Ag2InGaTe4 [I-4] by r²SCAN → shear modulus 16 GPa, Young's modulus 42 GPa
PbNd3Sn3TaO14 [P3121] by r²SCAN → shear modulus 89 GPa, Young's modulus 229 GPa
V₃NiB₅ [Cmcm] by PBEsol → shear modulus 220 GPa, Young's modulus 527 GPa
La₄Ni₂O₉ [P2/c] by r2SCAN+U → shear modulus 63 GPa, Young's modulus 167 GPa
LuBiCl6 [Amm2] by r²SCAN → shear modulus 11 GPa, Young's modulus 28 GPa
Zr₅Cu₄ [I4/mmm] by r²SCAN → shear modulus 43 GPa, Young's modulus 115 GPa
In₄AsTe₃ [Pm3̄m] by r²SCAN → shear modulus 25 GPa, Young's modulus 65 GPa
Gd₂ReMnB₄ [P2₁/m] by r²SCAN → shear modulus 112 GPa, Young's modulus 269 GPa
LaPr4Ga [P-3m1] by r²SCAN → shear modulus 17 GPa, Young's modulus 43 GPa
TeSe2 [R-3] by r²SCAN → shear modulus 12 GPa, Young's modulus 25 GPa
ScAlCO [P3m1] by r2SCAN+rVV10 → shear modulus 129 GPa, Young's modulus 314 GPa
Na₇BiMg₂HgTeO₁₂ [C2] by r²SCAN → shear modulus 51 GPa, Young's modulus 128 GPa
InSn₂SbO₈ [C2/m] by r²SCAN → shear modulus 94 GPa, Young's modulus 245 GPa
TiMoRe₂ [P4/mmm] by r²SCAN → shear modulus 144 GPa, Young's modulus 370 GPa
BONH2 [P1] by r²SCAN → shear modulus 23 GPa, Young's modulus 59 GPa
AlGeS [R3̄m] by r2SCAN+D4 → shear modulus 25 GPa, Young's modulus 62 GPa
Ti₂O₂N [C2/c] by r²SCAN → shear modulus 101 GPa, Young's modulus 265 GPa
NaMo₂O₄ [P1̄] by r²SCAN → shear modulus 54 GPa, Young's modulus 138 GPa
WAs₂Te₂ [R3m] by r2SCAN+rVV10 → shear modulus 27 GPa, Young's modulus 64 GPa
ordered ZnHf₀.₅Ti₀.₅N₂ [Pc] by PBEsol → shear modulus 80 GPa, Young's modulus 211 GPa
Sc2Ge2O7 [Fd-3m] by r2SCAN+rVV10 → shear modulus 139 GPa, Young's modulus 350 GPa
Li₂CuVSe₂S₂ [Cmm2] by r²SCAN → shear modulus 9 GPa, Young's modulus 24 GPa
bismuth trioxide [Pnma] by r2SCAN+rVV10 → shear modulus 26.3 GPa, Young's modulus 61.2 GPa [expt.: Bi2O3 (β (tetragonal)): Young's modulus 90 GPa (490 nm film on fused quartz, (021) oriented, nanoindentation)]
ZnBe₁₅O₁₆ [P3m1] by r²SCAN → shear modulus 145 GPa, Young's modulus 357 GPa
Be₂GeS₄ [I4̄] by r²SCAN → shear modulus 48 GPa, Young's modulus 117 GPa
Zn₂Ge₅N₈ [Pmn2₁] by r²SCAN → shear modulus 93 GPa, Young's modulus 236 GPa
Li₂PbSnBi₅Sb [R3m] by r2SCAN+rVV10 → shear modulus 19 GPa, Young's modulus 48 GPa
Ba3CaTe2S3 [P63/m] by r2SCAN+rVV10 → shear modulus 15 GPa, Young's modulus 38 GPa
LiBe₂NbO₄ [P6₃/mmc] by r²SCAN → shear modulus 130 GPa, Young's modulus 315 GPa
CdBeS₂ [I4̄2d] by r2SCAN+rVV10 → shear modulus 35 GPa, Young's modulus 91 GPa
GaGeAs₂ [P3̄m1] by r2SCAN+rVV10 → shear modulus 30 GPa, Young's modulus 75 GPa
LiNi₂As [Fm3̄m] by r²SCAN → shear modulus 45 GPa, Young's modulus 122 GPa